Crystal & Symmetry & Case & Method & Result \\
\hline
CaPdPtGe2 & I-4m2 & - & PBEsol+DMFT & largest persistent d-electron local moment in the paramagnet 0.022 Bohr magnetons; maximum instantaneous local moment of a d shell 0.702 Bohr magnetons \\
cubic Ti-Bi compound Ti3Bi & No. 223 & neutral bismuth vacancy defect, simulation box of 32 atoms & PBEsol+DMFT & largest persistent d-electron local moment in the paramagnet 0.426 Bohr magnetons; maximum instantaneous local moment of a d shell 1.728 Bohr magnetons \\
HfZrMoS6 & P312 & - & PBEsol+DMFT & largest persistent d-electron local moment in the paramagnet 1.208 Bohr magnetons; maximum instantaneous local moment of a d shell 2.075 Bohr magnetons \\
WTiO4 & P21212 & (100) surface, 7.0 Å film & PBEsol+DMFT & largest persistent d-electron local moment in the paramagnet 0.187 Bohr magnetons; maximum instantaneous local moment of a d shell 1.289 Bohr magnetons; quasiparticle mass enhancement 1/Z 1.106 \\